{"compound": "Cu5Ni2Co3", "space_group": "P3m1", "system": "Pd atom occupying a Cu lattice site (site 2 of 5), Pd doping level: 20%", "method": "DFT (PBEsol)", "lattice constant a [Å]": 2.524, "lattice parameter c [Å]": 20.45, "average distance from the dopant site to its 12 nearest neighbors [Å]": 2.589, "ΔV_atom/V_atom [%]": 4.028}
{"compound": "Pt3Pd5Mo4", "space_group": "C2", "method": "rMS-RPBEl", "electronic DOS in a window of about ±0.4 eV centered on the Fermi energy [states/eV per atom]": 0.621}
{"compound": "LiRaAgAs2", "space_group": "I-4m2", "system": "Pb substituting for As, 1 in 10", "method": "PET-MAD-S 1.6 (machine-learned potential)", "substitution energy [eV]": 1.34}
{"compound": "Cu6YGe2", "space_group": "P4/mmm", "system": "neutral Cu vacancy (14-fold site), supercell of 36 atoms", "method": "DFT (PBEsol)", "electronic DOS in a window of about ±0.4 eV centered on the Fermi energy [states/eV per atom]": 0.341}
{"compound": "LiSrHTa2O7", "space_group": "Ama2", "system": "Ru atom occupying a Ta lattice site (6-fold site), Ru doping level: 12.5%", "method": "r2SCAN meta-GGA", "remark": "doubtful: two programs disagree under PBEsol", "largest local spin magnetic moment μ_spin [Bohr magnetons]": 1.689}
{"compound": "L12 FeNi3", "system": "Si atom occupying a Ni lattice site, substituted fraction x = 1/24", "method": "PET-OMat-S (machine-learned potential)", "substitution energy [eV]": -0.83}
{"compound": "Ti5Mn4Co", "space_group": "P4/mmm", "system": "(110) surface, 4.2 Å film", "method": "SevenNet-l3i5 (machine-learned potential)", "E_surf [J/m^2]": 2.07}
{"compound": "Sc3GaN4", "space_group": "C2/m", "system": "(010) surface, 7.8 Å film", "method": "mBEEF", "VBM depth below vacuum [eV]": 3.87}